| Formula | Symmetry | System | Theory | Remark | Overall reaction energy per atom removed [eV] |
|---|---|---|---|---|---|
| fluorinated (0001)-oriented alpha-phase Al2O3, fluorine areal density 10.2×10¹⁴ cm⁻² | - | reaction Al* + 3 F* + HCOOH(g) → Al vacancy + AlF2(HCOO)(g) + HF(g) at a top Al atom (originally bonded to 3 F and 3 O), reconstructed surface, 1.37 nm² cell | HSE06-D3(BJ)//r²SCAN+rVV10 | r2SCAN+rVV10 missed its lab check on which materials etch; the starting site has a lower form; the surface has many rebuilt forms, and lower ones may exist | 4.19 |
| five-coordinate site of α-AlF3(01-12) | - | reaction Al* + 3 F* + Zn(C2H5)2(g) → Al vacancy + AlF2(C2H5)(g) + ZnF(C2H5)(g) at a top Al atom (originally bonded to 5 F), surface area of 1.92 nm² per cell | HSE06-D3(BJ)//r²SCAN+rVV10 | r2SCAN+rVV10 missed its lab check on which materials etch | 5.75 |
| β-ZrF4(100) | - | reaction Zr* + 4 F* + 4 Sn(acac)2(g) → Zr vacancy + Zr(acac)4(g) + 4 SnF(acac)(g) at a top Zr atom (originally bonded to 6 F), 1.54 nm² cell | RPBE//r²SCAN+rVV10 | r2SCAN+rVV10 missed its lab check on which materials etch | 0.36 |
| a-HfO2 with 6.7 F/nm² | - | reaction Hf* + 4 F* + 4 HNMe2(g) → Hf vacancy + Hf(NMe2)4(g) + 4 HF(g) at a top Hf atom (originally bonded to 5 F and 1 O), surface area of 1.19 nm² per cell | ωB97M-V//r²SCAN+rVV10 | r2SCAN+rVV10 missed its lab check on which materials etch; one patch of a glass that a learned potential made; the surface is metastable, as it has a lower form | 9.21 |
| HfF4(s) | C2/c | etch reaction HfF4(s) + THF(g) → HfF4(THF)(g) | RPBE//r²SCAN+rVV10 | only r2SCAN+rVV10 has a lab check's verdict | -0.03 |